Calculated properties

Calculations on the gas-phase oxidative addition MoI4 + N2H4 → Mo(NH2)2I4 with ωB97X-D3(BJ) yield a Hirshfeld charge on the Mo in the product of 0.57 e. With ωB97X-D3(BJ), we obtain for the gas-phase reaction MoOCl4 + Si(OCH3)(OSiH3)3 → Mo(OSi(OSiH3)3)(CH3O)Cl4 (second reactant: a molecular model of a methoxy group; surface modeled: silica) a Hirshfeld charge on the Mo in the product of 0.85 e and a Hirshfeld charge on the Si at the reaction site in the product of 0.61 e.